First-principles data

quartz (silicon(IV) oxide) (space group P3$_{2}$21), $\mathrm{Ga_{Si}}$, most stable configuration of each charge state by HSEsol (remark: the supercell may bias an open shell's anisotropy; not checked against measurements) -> formation energy shift per percent of tensile biaxial (001) strain, q = +1, at E$_{F}$ = E$_{V}$ -38 meV/%, strain derivative of the defect formation energy for uniaxial stress along [100] (tensile strain positive), charge state +1, E$_{F}$ at the VBM, minimum over defect orientations -25 meV/%, maximum strain derivative of the defect formation energy over orientations, uniaxial tension along [100], charge state +1, Fermi level at the VBM -4 meV/%
Hf$_{0.25}$Zr$_{0.75}$O$_{2}$ in the polar orthorhombic phase (space group Pca2_1, No. 29) with uncompensated V_O on 4.69% of O sites, stress-free, Zr$_{24}$Hf$_{8}$O$_{61}$ SQS supercell, one configuration by r²SCAN+rVV10 -> effective coordination number (ECN) of Hf 6.7, mean bond length at Hf sites 2.129 Å, effective coordination number (ECN) of Zr 6.3, mean bond length at Zr sites 2.141 Å, effective coordination number (ECN) of O 3.4, mean bond length at O sites 2.137 Å
bare Ru(0001), reaction Ti(NMe2)4 → C8H23N4Ti* + H* (by C-H scission; Ti(NMe2)4 = tetrakis(dimethylamido)titanium), 1.01 nm² cell by optB88-vdW//r²SCAN+rVV10 (remark: r2SCAN+rVV10 missed its lab check on barriers; crowded by its periodic images) -> barrier height measured from the adsorbed state 0.45 eV, TS energy relative to separated reactants -2.53 eV
Bi4 cluster on H-terminated Si(111) (one H per top Si atom), most stable configuration found, no reaction with the surface by rev-vdW-DF2 (remark: the same calculation in r2SCAN+rVV10 missed its lab check) -> average binding energy per atom of the supported cluster, free-atom reference (positive = bound) 2.35 eV, reaction energy for dissociation into adsorbed fragments of 2 and 2 atoms 2.96 eV
the gas-phase ion-pair formation e⁻ + Rh(acac) → Rh⁺ + acac⁻ + e⁻, acac: acetylacetonato by r²SCAN-D4//ωB97X-D3(BJ) (remark: not checked against measurements; a ground state's spin is unsure; an atom's spin-orbit lowering may be too small) -> thermochemical threshold at 0 K 8.40 eV
gas-phase reaction HfCp(NMe2)3 + HF → HfF(NMe2)3 + CpH by r²SCAN-D4//PBE0-D3(BJ) (remark: not checked against measurements) -> enthalpy change of the reaction at 298 K -48.4 kJ mol⁻¹
*SiHBr$_{3}$ → *SiBr$_{3}$ + *H on t-MoSi$_{2}$(112) (tetragonal phase, Si-terminated) by RPBE//rev-vdW-DF2 (remark: not checked against measurements) -> Δ$_{r}$E for separately adsorbed species -1.25 eV
borophosphosilicate glass with three B and two P to 14 Si (modelled as Si28B6P4O75), one triplet O2 molecule, at one cell's lowest site, centred 3.01 Å from the nearest atom of the undisturbed glass, closest contact O to O 3.05 Å by r²SCAN on r²SCAN+rVV10 geometries (remark: not checked against measurements; the glass is a bond-switching model; the search can miss sites where the gas takes an electron or reacts) -> E(host + dissolved gas) − E(host) − E(free gas) -0.09 eV
reaction Ir(CH2CHCHCH2)Cp(g) + 81/8 O2(g) → Ir(s) + 9 CO2(g) + 13/4 H2(g) + 9/4 H2O(g) by ωB97M-V with measured sublimation enthalpies (remark: this method missed its lab check) -> ΔH$_{rxn}$(298 K) -44.05 eV
a-GaZnO (Ga:Zn = 5:1), Zn atom (bonded to 4 O; 3.34 Å from the defect) at an O vacancy holding one H (charge +1; as H on metal; the missing O was bonded to 3 Ga; nearest metals Ga at 2.0 Å, Ga at 2.4 Å, Ga at 2.5 Å, Ga at 3.1 Å and Zn at 3.5 Å) by r²SCAN (remark: not checked against measurements; a learned potential made the glass; without the cell's charged background, about 0.2 eV higher per unit of positive charge; with the core hole its sign may differ) -> Zn 1s BE shift (initial state only) vs. mean Zn BE of the defect-free film 0.33 eV, initial-state chemical shift of the Zn 1s XPS binding energy from the same atom's defect-free value 0.05 eV
lithium metatantalate (space group R3c), LiNbO$_{3}$ prototype, uniaxial deformation normal to the (10-10) plane, zero transverse strain by PBEsol -> true tensile stress at 1.2% strain 2.71 GPa, true tensile stress at 3% strain 6.29 GPa, true tensile stress at 6% strain 10.8 GPa, true tensile stress at 7.5% strain 12.3 GPa, true tensile stress at 8.2% strain 12.6 GPa, true tensile stress at 9% strain 12.5 GPa
Cu(111) (clean surface), reaction Ru(EtCp)(NC4H4) → C11H12NRu* + H* (by C-H scission; Ru(EtCp)(NC4H4) = (ethylcyclopentadienyl)(pyrrolyl)ruthenium), 0.88 nm² supercell by optB88-vdW//r²SCAN+rVV10 (remark: r2SCAN+rVV10 missed its lab check on barriers; a lower, reacted state exists; crowded by its periodic images) -> barrier height measured from the adsorbed state 1.94 eV